Simulation summary

Crystal & Space group & Case & Functional & Remark & Result \\
\hline
Mo1 Re1 Te4 & P$\bar{6}$m2 & - & DFT (PBE) & - & DOS within ~0.2 eV of E$_F$ 0.489 states/eV per atom; spin polarisation in the vicinity of the Fermi level 39.04 %; maximum atom-resolved spin moment 0.704 Bohr magnetons \\
Mo1 Rh1 & R$\bar{3}$m & +2% biaxial strain in the (0001) plane, other dimensions held & PBE+SOC & - & DOS within ~0.2 eV of E$_F$ 0.941 states/eV per atom; mean carrier speed at the Fermi energy 5.646 10⁵ m/s \\
Bi1 K2 Nb1 O6 & Pmm2 & - & LAK & - & DOS within ~0.2 eV of E$_F$ 0.195 states/eV per atom \\
ordered Ta$_{0.2}$Nb$_{0.8}$N & C2/m & - & DFT (PBEsol) & - & DOS within ~0.2 eV of E$_F$ 0.408 states/eV per atom \\
PtPdGeSi & P4mm & - & DFT (PBEsol) & doubtful & DOS within ~0.2 eV of E$_F$ 0.175 states/eV per atom \\
Ru1 Si2 Zr1 & Pmn2$_1$ & - & DFT (PBEsol) & - & DOS within ~0.2 eV of E$_F$ 0.514 states/eV per atom \\
Co2 Ru1 Si6 & P$\bar{3}$m1 & at 5 GPa & DFT (PBE) & - & DOS within ~0.2 eV of E$_F$ 0.353 states/eV per atom \\
FeB-type titanium monosilicide & Pnma & +2% uniaxial strain along [010] & DFT (PBEsol) & - & DOS within ~0.2 eV of E$_F$ 0.278 states/eV per atom \\